Computed values

Crystal, Space group, Method, Remark, Os–neighbour distance averaged over the 6 closest atoms [Å]
SrOsRuO6, #149, r2SCAN, doubtful, 1.909